{"compound": "α-Al₂O₃", "space_group": "R-3c", "system": "nearest-neighbor C_Al–Mg_Al pair, minimum-energy configuration at every charge state", "method": "DFT (r2SCAN)", "remark": "the supercell may bias an open shell's anisotropy; not checked against measurements", "slope of the formation energy with tensile biaxial strain in the (001) plane (charge -1, Fermi level at the valence band top) [meV/%]": -44, "slope of the formation energy with tensile strain under uniaxial stress along [100] (charge -1, Fermi level at the valence band top, minimum over orientations) [meV/%]": -24, "slope of the formation energy with tensile strain under uniaxial stress along [100] (charge -1, Fermi level at the valence band top, maximum over orientations) [meV/%]": -1}